First-principles data

Ca2Mg2AsSe2Cl in Imm2 was studied in vdW-DF3-opt1, where its energy of formation equals -1.57 eV per atom.

Within WC, NbW5Ta2 in I4/mmm is found to have a density of states within about 0.2 eV of the Fermi level of 0.472 states/eV per atom.

Within HSE06, Ag8SF6 in R-3 is found to have an energy of formation of -0.89 eV per atom.

Au3Ag in Pmm2 was studied in HISS, where its calculated band gap equals 0.00 eV.

Within vdW-DF3-opt2, Zn4S2SeTe in I-42m is found to have an energy of formation of -0.68 eV per atom.

TiPtS2Se2 in P-3m1 (at 3 GPa) was studied in rVV10 (remark: without LO-TO splitting), where its top optical phonon equals 330 cm⁻¹.

Ti3ZnIn2 in P4/mmm was studied in r2SCAN+SOC, where its density of states within about 0.4 eV of the Fermi level equals 0.857 states/eV per atom.

Within optB88-vdW, SnPb3STe3 in Pmm2 is found to have a volume of 34.5 Å³ per atom.

RbBeCl3 in Cmc21 was studied in PET-OMat-S (machine-learned potential), where its lowest optical phonon at the zone centre (negative if imaginary) equals 23.51 cm⁻¹.

Within PBEsol, RbHg2InSe4 in I222 is found to have a calculated smallest direct gap of 1.446 eV.

HfTiSe2Te2 in P3m1 was studied in vdW-DF3-opt2, where its energy of formation equals -1.03 eV per atom.

Cd2Zn3Te5 in I-4m2 was studied in HSE06, where its lattice constant a equals 4.449 Å, its lattice constant c equals 31.76 Å, its density equals 5.593 g/cm³, its mean distance to the nearest neighbour equals 2.706 Å, its shortest distance from Zn to its first shell of neighbours equals 2.676 Å and its longest distance from Zn to its first shell of neighbours equals 2.682 Å.

Within PBEsol, fluorite cadmium fluoride is found to have a shear modulus (Hill average) of 31.68 GPa, a Young's modulus (Hill average) of 86.68 GPa, an elastic constant C11 of 181.8 GPa, an elastic constant C12 of 73.52 GPa, an elastic constant C44 of 21.78 GPa and a highest zone-centre vibration of the computed cell of 395.5 cm⁻¹. As measured, it has a shear modulus of 33 GPa, a C11 of 184 GPa (cubic), a C12 of 66.74 GPa (fluorite, single crystal, 300 K, ultrasonic) and a C44 of 21.8 GPa (cubic).

BiSbS2F2 in Pmn21 was studied in r2SCAN+D3(BJ)-ATM+SOC, where its volume equals 18.9 Å³ per atom.

Within PET-OMAD-S (machine-learned potential), CaYIr2Rh2 in Imm2 is found to have a volume of 17.3 Å³ per atom.

Within PBEsol, Ti2ZnSn in P4/mmm is found to have a density of states within about 0.2 eV of the Fermi level of 0.771 states/eV per atom, a mean Fermi velocity of 3.577 10⁵ m/s, a shear modulus (Hill average) of 67.89 GPa, a Young's modulus (Hill average) of 171.4 GPa, an elastic constant C11 of 175.3 GPa and an elastic constant C12 of 87.47 GPa.